DFT results

unsupported 2-cation-layer (010) slab cleaved from ferroelectric o-HfO2 (Pca21), polar axis c, bare by r²SCAN+rVV10 (remark: not checked against measurements; the k-mesh can miss a band edge) -> ionisation energy I (mean of top and bottom faces) 7.53 eV, mean of the top- and bottom-surface EAs 3.50 eV, calculated band gap Eg (counting any surface states) 4.02 eV
decomposition of surface-bound AlH2 to surface-bound AlH and hydrogen adatom on W(110) by rev-vdW-DF2 (remark: this method puts whole depositions too far uphill) -> ΔEr (each adsorbed species calculated separately) -0.17 eV
Zr–O bond cleavage in Zr(OH)3-OZr(OH)3 (ZrO2 cluster model) by HO2⁻ in aqueous solution with the anion's O–O bond left intact, 3 further explicit waters, etchant at 1 mol/L, a path on which the metal first binds the new group by ωB97M-V/SMD//B3LYP-D4 (remark: this method missed its lab check; no saddle was found, so a constrained structure stands in for it; includes the metal's uptake of water; the metal may hold too few waters; forms with a further bridge, which can be much lower, were left out) -> Gibbs free energy of the first transition state (Zr-O bond formation) relative to the separated reactants at 25 °C -66.8 kJ mol⁻¹
interstitially incorporated O2 molecule in amorphous-phase In2O3, at a site beside a void where it rests at charge 0 as a triplet O2 molecule, with O bonded to no metal, and O bonded to In at 2.54 Å, Fermi level at the conduction band minimum, against O2 gas by r²SCAN (remark: a learned potential made the glass; not checked against measurements, and a related check on crystals missed; without dispersion; one site in one model) -> defect formation energy E^f[X^q] for q = 0 0.74 eV, defect formation energy E^f[X^q] for q = -1 0.52 eV
indium-doped 3C-SiC (F-43m) with [In_C] = 7.6×10²⁰ cm⁻³ (1.56% of that sublattice), periodic array of neutral dopants, at the undoped r2SCAN lattice, no spin-orbit coupling by TASK on r²SCAN geometries (remark: not checked against measurements) -> dopant-induced shift ΔE of the lowest-lying sublevel of the majority-spin valence-band edge -0.121 eV, spectral weight of the lowest level of the split valence band edge (majority spin) 87 %, doping-induced valence-band-edge shift ΔEv for the second-lowest split component (majority spin) 1.652 eV, spectral weight of the next-to-lowest majority-spin level formed by the splitting of the top of the valence band 8 %
gas-phase reaction AlH2(acac) → AlH2 + acac, acac: acetylacetonate by rev-vdW-DF2//PBE0-D3(BJ) (remark: not checked against measurements) -> reaction enthalpy ΔrH at T = 298 K 550.6 kJ mol⁻¹
CH2NH* dissociation to CHNH* + H* on the RhAl(110) surface exposing both Al and Rh by harmonic transition-state theory on optB88-vdW//rev-vdW-DF2 (remark: the same calculation in rev-vdW-DF2 missed its lab check on barriers) -> log10 of the forward rate constant in s⁻¹ at 200 °C 9.7, log10 of the forward rate constant in s⁻¹ at 300 °C 10.3, log10 of the forward rate constant in s⁻¹ at 400 °C 10.7, log₁₀(k_−1/s⁻¹), reverse step, per site with θ = 1 for each reacting adsorbate, T = 300 °C 7.5, reactive sticking coefficient at 300 °C (log10) 0.0
bare Mo(110), triethylaluminium adsorbed on a full inhibitor layer of butanethiol (bound by BuSH → C4H9S* + ½ H2; 5.9 per nm²), 1.54 nm² cell by transition-state theory on r²SCAN+rVV10 (remark: not checked against measurements; with estimated vibrations) -> common logarithm of k_des in s⁻¹ for the molecularly adsorbed species leaving intact at 150 °C 12.2
hydroxylated anatase TiO2(001), with 4.7 terminal OH per nm², reaction O-H* + Hf(NMe2)4 → O-Hf(NMe2)3* + HNMe2 (first ligand exchange), 1.28 nm² cell by RPBE//r²SCAN+rVV10 (remark: not checked against measurements) -> energy of the separated products relative to the separated reactants -0.71 eV, E(adsorbed products) − E(separated reactants), before desorption -0.11 eV, energy cost of desorbing the gaseous product from the surface -0.60 eV
the reaction AlH3(N(CH3)3)* → AlH2(N(CH3)3)* + H* on Al-terminated θ-CuAl2(001) precovered with 15.7 Al per nm², 1.46 nm² cell by harmonic transition-state theory on optB88-vdW//rev-vdW-DF2 (remark: the same calculation in rev-vdW-DF2 missed its lab check on clean surfaces' barriers; may be too fast, as any rise to the separated fragments isn't counted) -> log10 of the forward rate constant in s⁻¹ at 200 °C 10.9, log10 of the forward rate constant in s⁻¹ at 300 °C 11.2, log10 of the forward rate constant in s⁻¹ at 400 °C 11.5, reactive sticking coefficient at 300 °C (log10) 0.0
W_4 on β-Si3N4(10-10) (4.5 NH2 nm⁻² and 4.5 NH nm⁻²), unreacted with the surface by GGA-PBEsol (remark: the same calculation in r2SCAN+rVV10 missed its lab check; rests on an intact structure that is metastable against reacting with the surface; the flat form isn't level) -> energy of the heaped or upright form less the flat-lying form -0.27 eV
Al-terminated θ-CuAl2(110) / 4 atomic planes of hcp Ti(0001) / Al-terminated θ-CuAl2(110) junction, listed from the bottom up, matched at 1:3:1 surface cells, strained by up to 3.7%, close-packed rows parallel by r²SCAN (remark: an idealized interface) -> interlayer spacing (between the Ti and the upper CuAl2) 2.05 Å, shortest Ti–Al distance across the interface between Ti and the upper CuAl2 2.68 Å, shortest Ti–Cu distance across the interface between Ti and the upper CuAl2 2.79 Å
a-Al2O3 (7.2 OH/nm²), C atom (bonded to 2 H, C and Al; C-C 1.54 Å, C-Al 1.99 Å; one of 2 alike) of intact adsorbed AlEt3, coverage 0.90 per nm² by HSE06 ΔSCF on r²SCAN+rVV10 geometries (remark: not checked against measurements; one small patch, and a learned potential made the glass; the surface is metastable, as it has a lower form) -> core-level shift (CLS) of C 1s relative to carbon bonded to 2 H, one C and one Al in the free AlEt3 molecule -1.52 eV
interstitial hydrogen near the interface between Al2O3 and Si(001), 0.2 Å into the Si from interface 2, the lower (001) face of Si against Al2O3, bonded to 1 O at charge +1, bonded to 1 Si at charge -1 by TASK (remark: one site in one model; a metastable level in HSE06; the same calculation in HSE06 missed its lab check) -> E(+1/0) − EV, with EV of Si 0.41 eV, E(0/-1) − EV, with EV of Si 0.14 eV
gaseous CrF4⁻, quartet, anion of: chromium tetrafluoride by ωB97X-D3(BJ) -> length of the shortest bond between central Cr and ligand F 1.795 Å, largest Cr–F separation between centre and ligand 1.854 Å, smallest ∠(F–Cr–F) 102 degrees, widest angle at chromium between two Cr–F bonds 135 degrees
gas-phase reaction SiH3(NMe2) → SiH4 + MeN=CH2 by transition-state theory on ωB97M(2)//PBE0-D3(BJ) (remark: not checked against measurements) -> log10 of the high-pressure-limit unimolecular rate constant k∞ in s⁻¹ at 200 °C -24.0, log10 of the high-pressure-limit unimolecular rate constant k∞ in s⁻¹ at 300 °C -17.5, log10 of the high-pressure-limit unimolecular rate constant k∞ in s⁻¹ at 400 °C -12.9
aqueous complex formation ([Pb(H2O)6]^2+ + C2H4NO2^- = [Pb(C2H4NO2)(H2O)3]^+ + 3 H2O), ligand, in any protonation state: glycinate by ωB97M-V/SMD//B3LYP-D4 with no outer waters (remark: this method missed its lab check; the method's mean absolute error on like measurements is 8.1 log units) -> log10 of the association constant at 25 °C 12.2, ΔrG° at 25 °C -69.7 kJ mol⁻¹
Ge, point defect S_Ge by HSE06 (remark: an unsure finite-size correction; this method missed its lab check on levels) -> luminescence band width at 300 K for capture of a hole by the defect with charge 0 0.18 eV
NV2 (P-31m), bound H–vacancy pair, with the vacancy on the V site,, H next to 5 V and 2 N by r²SCAN (remark: not checked against measurements) -> interstitial H–vacancy binding energy without zero-point correction (positive = attractive) 0.19 eV, binding energy Eb between the vacancy and the H interstitial (zero-point vibrations included, positive if binding is favourable) 0.18 eV
a single Ru adatom on Cu(100) with Mg in a quarter of its top layer by transition-state theory on r²SCAN+rVV10 (remark: not checked against measurements; the adatom is metastable, as it's lower once it enters or rearranges the surface; the added element's arrangement is assumed) -> hopping rate per path in the easiest direction at 25 °C 0.025 s⁻¹, hopping rate per path in the easiest direction at 100 °C 19 s⁻¹, hopping rate per path in the easiest direction at 250 °C 35000 s⁻¹, hopping rate per path in the easiest direction at 400 °C 2.2e+06 s⁻¹
gas-phase reaction Si(NMe2)(OMe)3 → Si(NMe2)(OMe)2 + OMe by ωB97M(2)//PBE0-D3(BJ) (remark: not checked against measurements) -> bond dissociation enthalpy at 298 K 512.8 kJ mol⁻¹
In-doped wurtzite AlN with In on 8.33% of cation sites, (0001) film at +2% biaxial strain, one quasi-random Al44In4N48 cell, single domain by r²SCAN+rVV10 (remark: this method missed its lab check) -> piezoelectric modulus d33,f of a laterally clamped film along the surface normal 5.76 pm/V
cubic O4Ru by optB88-vdW//rev-vdW-DF2 (remark: not checked against measurements) -> formation energy per atom -0.82 eV per atom; vs measured: O4Ru (phase not stated): formation enthalpy = -239.3 kJ/mol, or -0.496 eV/atom
indium gallium oxide (amorphous, 2 In per 1 Ga), O atom (bonded to 3 In and 1 Ga; 2.71 Å from the defect) at interstitial H (charge -1; as H on metal; nearest metals In at 1.9 Å, In at 2.0 Å, In at 2.4 Å, Ga at 2.7 Å and Ga at 3.2 Å) by HSE06 on r²SCAN geometries (remark: such values missed their lab check; a learned potential made the glass; usually not the lowest form at this charge) -> nuclear quadrupole coupling constant C_Q of ¹⁷O -3.36 MHz
0.25 ML O(fcc)/Ir(111)-(2×2), C atom (bonded to 3 C and Ru; one of 2 alike) of intact adsorbed Ru(EtCp)2, coverage 0.98 per nm² by r²SCAN on r²SCAN+rVV10 geometries (remark: partly dissociated, with a bond stretched by over 18%) -> ground-state QTAIM charge of C -0.03 e, peak-to-peak variation of the initial-state carbon 1s shift among like atoms 0.16 eV
gas-phase dissociative electron attachment e⁻ + SnMe2(OH)2 → SnMe2(OH)⁻ + OH by ωB97M-V//ωB97X-D3(BJ) (remark: not checked against measurements) -> Eth (thermochemical, 0 K) 2.18 eV
otherwise H-covered Si(110), band of the Si-H stretch of SiH bonded to Si (one mode per cell) at the reacting site after the step SiH3* → SiH* + H2(g) (at two bonded surface atoms (Si-SiH3 and Si-H)), 1.3 nm² cell by rev-vdW-DF2 (remark: the product may have lower forms) -> harmonic normal-mode frequency 1939 cm^-1
clean m-ZrO2(-111), surface Zr atom (bonded to 6 O, and to C of the adsorbate; 1.5 Å below the adsorbate-free surface's top heavy atom) beside intact adsorbed HfCp(NMe2)3, coverage 0.75 per nm² by r²SCAN+rVV10 -> smallest bond length d(Zr–O) 2.07 Å, largest bond length d(Zr–O) 2.15 Å, r(Zr_surf–C_ads) 2.87 Å
SiBr2I(a) → SiBrI(a) + Br(a) on the Si-terminated (112) face of the tetragonal polymorph of MoSi2 by optB88-vdW//rev-vdW-DF2 (remark: not checked against measurements) -> ΔEr (each adsorbed species calculated separately) -0.38 eV
BaRu3Sn6 (Cmcm), r2SCAN structure, axes c < a < b by LAK -> Sharvin conductance per unit area through the (001) plane 0.301 ×10¹⁵ S/m², Sharvin conductance per unit area through the (100) plane 0.189 ×10¹⁵ S/m², Sharvin conductance per unit area through the (010) plane 0.0542 ×10¹⁵ S/m², Sharvin conductance per unit area through the (110) plane 0.182 ×10¹⁵ S/m², Sharvin conductance per unit area through the (101) plane 0.285 ×10¹⁵ S/m², Sharvin conductance per unit area through the (011) plane 0.296 ×10¹⁵ S/m²
reaction Ru(C6H6)(chd)* → Ru(cyclo[CH2CHCHCHCHCH])(C6H6)* + H* on Ru(0001) precovered with 7.5 NH per nm², 1.59 nm² cell, chd: 1,3-cyclohexadiene by harmonic transition-state theory on RPBE//rev-vdW-DF2 (remark: any barrier to entering the layer is left out; may be too fast, as any rise to the separated fragments isn't counted) -> common logarithm of the reaction probability per surface collision from the gas phase at 300 °C, layer blocking not included -19.9
AlNi (Pm-3m), freestanding nanowire (growth direction [100], diameter 0.91 nm), 16 atoms per repeat, as Al8Ni8 by PBEsol on rescaled r²SCAN geometries (remark: not checked against measurements) -> formation energy per atom relative to the parent bulk crystal at 0 K 0.725 eV per atom, effective surface energy γ_eff at 0 K (excess energy per nominal area) 2.26 J/m²